hexagonal Ti<sub>2</sub>N<sub>2</sub>Se (P6<sub>3</sub>/mmc, #194) / r2SCAN / density of states within about 0.2 eV of the Fermi energy: 0.078 states/eV per atom / Voigt–Reuss–Hill shear modulus: 65.87 GPa / isotropic Young's modulus in the Voigt–Reuss–Hill (VRH) scheme: 174.5 GPa / elastic stiffness coefficient c<sub>11</sub>: 264.4 GPa / elastic stiffness coefficient c<sub>12</sub>: 147.2 GPa / elastic stiffness coefficient c<sub>13</sub>: 105.4 GPa
tetragonal IrCo<sub>3</sub>Al<sub>4</sub> (P4/mmm, #123) / r2SCAN / density of states within about 0.2 eV of the Fermi energy: 0.443 states/eV per atom / Voigt–Reuss–Hill shear modulus: 133.5 GPa / isotropic Young's modulus in the Voigt–Reuss–Hill (VRH) scheme: 330.8 GPa / elastic stiffness coefficient c<sub>11</sub>: 348.6 GPa / elastic stiffness coefficient c<sub>12</sub>: 152.8 GPa / elastic stiffness coefficient c<sub>13</sub>: 131.4 GPa
tetragonal PtAl<sub>2</sub> (I4/mmm, #139) / SCAN / density of states within about 0.2 eV of the Fermi energy: 0.219 states/eV per atom / Fermi-surface average of v<sub>F</sub>: 9.787 10⁵ m/s
HgCuBrI (P3m1) / TM / density of states within about 0.2 eV of the Fermi energy: 0.954 states/eV per atom / Fermi-surface average of v<sub>F</sub>: 1.954 10⁵ m/s
hexagonal Mn<sub>4</sub>SnC<sub>2</sub>As (P-6m2, #187) / HSEsol (remark: not the ground state) / density of states within about 0.2 eV of the Fermi energy: 0.379 states/eV per atom / degree of spin polarisation around E<sub>F</sub>: 4.55 % / maximum site-projected spin moment: 3.454 μB
monoclinic CoNiCu<sub>4</sub>Al<sub>4</sub> (Cm, #8), at 4.5 GPa / WC / density of states within about 0.2 eV of the Fermi energy: 0.519 states/eV per atom
CrNi6Al (P4/mmm) / MS0 / density of states within about 0.2 eV of the Fermi energy: 0.768 states/eV per atom / degree of spin polarisation around E<sub>F</sub>: -10.53 % / maximum site-projected spin moment: 2.194 μB
Ti5Al2CN2 (R-3m) / PBEsol / density of states within about 0.2 eV of the Fermi energy: 0.422 states/eV per atom
tetragonal Ba<sub>2</sub>Au<sub>3</sub>In<sub>4</sub>Ga (P-4m2, #115), -1.5% biaxial strain in the (100) plane / PBEsol / density of states within about 0.2 eV of the Fermi energy: 0.515 states/eV per atom / half-trace of the in-plane stress tensor (compression negative): -1.663 GPa
orthorhombic CoRhAs<sub>2</sub> (Pmc2<sub>1</sub>, #26) / PBEsol / density of states within about 0.2 eV of the Fermi energy: 0.496 states/eV per atom / Voigt–Reuss–Hill shear modulus: 78.03 GPa / isotropic Young's modulus in the Voigt–Reuss–Hill (VRH) scheme: 204.6 GPa / energy per atom referenced to the P21/m structure: 2.07 meV atom⁻¹ / Poisson's ratio (Voigt–Reuss–Hill average): 0.311 / polycrystalline longitudinal elastic wave velocity v<sub>l</sub>: 5.561 km s⁻¹
tetragonal TiNi<sub>6</sub>Ga (P4/mmm, #123), +3.6% shear strain between [100] and [001] / r2SCAN+SOC / density of states within about 0.2 eV of the Fermi energy: 0.760 states/eV per atom
L10 TiIr, +3.6% shear strain between [001] and [100] / HSE06 / density of states within about 0.2 eV of the Fermi energy: 0.588 states/eV per atom / Fermi-surface average of v<sub>F</sub>: 5.734 10⁵ m/s / E<sub>strain</sub>: 4.517 meV atom⁻¹ / τ<sub>shear</sub>: 2.885 GPa
trigonal Sn<sub>5</sub>C<sub>3</sub>Ge<sub>2</sub> (P3m1, #156), +2.25% shear strain between [1-100] and [11-20] / WC (remark: doubtful) / density of states within about 0.2 eV of the Fermi energy: 0.176 states/eV per atom
tetragonal Ba<sub>2</sub>Ag<sub>4</sub>CuGe<sub>3</sub> (P-4m2, #115), +1.5% biaxial strain in the (001) plane / PBEsol (remark: doubtful) / density of states within about 0.2 eV of the Fermi energy: 0.407 states/eV per atom
cubic YLaAl<sub>4</sub> (F-43m, #216) / HSE06 / density of states within about 0.2 eV of the Fermi energy: 0.427 states/eV per atom
monoclinic MnAu<sub>6</sub>Ag<sub>2</sub> (C2/m, #12), +2.4% biaxial strain in the (100) plane / r2SCAN+rVV10 / density of states within about 0.2 eV of the Fermi energy: 0.285 states/eV per atom / degree of spin polarisation around E<sub>F</sub>: 1.09 % / maximum site-projected spin moment: 4.420 μB
trigonal Fe<sub>2</sub>Si (P-3m1, #164), +0.5% biaxial strain in the (0001) plane / MS1 (remark: doubtful) / density of states within about 0.2 eV of the Fermi energy: 0.255 states/eV per atom / degree of spin polarisation around E<sub>F</sub>: 96.58 % / maximum site-projected spin moment: 2.665 μB
rock-salt TiC (Fm-3m, #225), -0.5% uniaxial strain along [110] / LDA / density of states within about 0.2 eV of the Fermi energy: 0.153 states/eV per atom / Fermi-surface average of v<sub>F</sub>: 5.466 10⁵ m/s
monoclinic TaW<sub>7</sub> (C2/m, #12) / HSE06 / density of states within about 0.2 eV of the Fermi energy: 0.272 states/eV per atom
orthorhombic CSi<sub>4</sub> (Imm2, #44), +3% biaxial strain in the (001) plane / GFN1-xTB (tight binding) (remark: doubtful: the k-mesh, or the interpolation on it, may be too coarse) / density of states within about 0.2 eV of the Fermi energy: 0.042 states/eV per atom
tetragonal YSc<sub>2</sub>InN (P4/mmm, #123) / LDA / density of states within about 0.2 eV of the Fermi energy: 0.474 states/eV per atom
tetragonal HfTa<sub>2</sub>Si<sub>2</sub> (P4/mbm, #127) / LDA / density of states within about 0.2 eV of the Fermi energy: 0.222 states/eV per atom
orthorhombic Zr<sub>2</sub>Co<sub>2</sub>Ni (Immm, #71), -0.8% biaxial strain in the (001) plane / r2SCAN / density of states within about 0.2 eV of the Fermi energy: 1.099 states/eV per atom / E<sub>strain</sub>: 1.156 meV atom⁻¹ / half-trace of the in-plane stress tensor (compression negative): -1.600 GPa
orthorhombic Co<sub>3</sub>Pd<sub>4</sub>Ni (Pmm2, #25) / r2SCAN / density of states within about 0.2 eV of the Fermi energy: 0.867 states/eV per atom / degree of spin polarisation around E<sub>F</sub>: -71.57 % / maximum site-projected spin moment: 2.169 μB
hexagonal Ti<sub>4</sub>InC<sub>2</sub>O (P-6m2, #187) / PBEsol / density of states within about 0.2 eV of the Fermi energy: 0.366 states/eV per atom / Voigt–Reuss–Hill shear modulus: 126.0 GPa / isotropic Young's modulus in the Voigt–Reuss–Hill (VRH) scheme: 305.7 GPa / elastic stiffness coefficient c<sub>11</sub>: 373.4 GPa / elastic stiffness coefficient c<sub>12</sub>: 88.83 GPa / elastic stiffness coefficient c<sub>13</sub>: 83.34 GPa
tetragonal Bi<sub>2</sub>MnAlO<sub>6</sub> (P4/mmm, #123) / WC / density of states within about 0.2 eV of the Fermi energy: 0.315 states/eV per atom / degree of spin polarisation around E<sub>F</sub>: 11.21 % / maximum site-projected spin moment: 3.221 μB
tetragonal FeNi<sub>5</sub> (P4/mmm, #123), +1% biaxial strain in the (001) plane / r2SCAN / density of states within about 0.2 eV of the Fermi energy: 0.964 states/eV per atom / degree of spin polarisation around E<sub>F</sub>: -69.61 % / maximum site-projected spin moment: 2.891 μB
tetragonal Ga<sub>2</sub>AlP<sub>2</sub>As (I4/mmm, #139), on the lattice of In2AlP2As / BEEF-vdW / density of states within about 0.2 eV of the Fermi energy: 0.614 states/eV per atom
cubic MnCo<sub>7</sub> (Fm-3m, #225), +1% biaxial strain in the (001) plane / PBEsol / density of states within about 0.2 eV of the Fermi energy: 1.464 states/eV per atom / degree of spin polarisation around E<sub>F</sub>: -20.40 % / maximum site-projected spin moment: 1.950 μB / E<sub>MAE</sub> (easy axis > 0): -0.001 meV atom⁻¹ / MAE per unit volume (positive for easy-axis anisotropy): -0.018 MJ/m³ / orbital magnetic moment of the most magnetic element: 0.017 μB
PdAu2InBi (P3m1) / LDA / density of states within about 0.2 eV of the Fermi energy: 0.452 states/eV per atom
rhombohedral IrNiSi<sub>4</sub> (R-3m, #166), +0.8% uniaxial strain along [0001] / LAK / density of states within about 0.2 eV of the Fermi energy: 0.180 states/eV per atom
La3In4Ge2 (C2/m), +3% biaxial strain in the (001) plane / HSE06 / density of states within about 0.2 eV of the Fermi energy: 0.333 states/eV per atom / E<sub>strain</sub>: 22.59 meV atom⁻¹ / half-trace of the in-plane stress tensor (compression negative): 3.999 GPa